Simulation summary

PBEsol ΔSCF on r2SCAN+rVV10 geometries gives a Sb atom (in C6H18SbSi2Sn; bonded to 2 Si and Sn) of the adsorbed product of the step O-SnCl* + Sb(SiMe3)3 → O-Sn(Sb(SiMe3)2)* + SiMe3Cl (earlier: SnCl2 binds at O-H and loses Cl as HCl) on α-cristobalite SiO<sub>2</sub> (101) with silanol number α<sub>OH</sub> = 4.9 nm⁻² (single silanols) (coverage 0.61 per nm²) (remark: not checked against measurements; the product may have lower forms) a core-level Sb 3d5/2 binding-energy shift (relative to Sb bonded to 3 Si in gaseous Sb(SiMe3)3) of -0.36 eV.